| crystal | symmetry | theory | E_f [eV per atom] |
|---|---|---|---|
| Hf2ZrTl6Ga3 | Fmmm, no. 69 | PBEsol | -0.01 |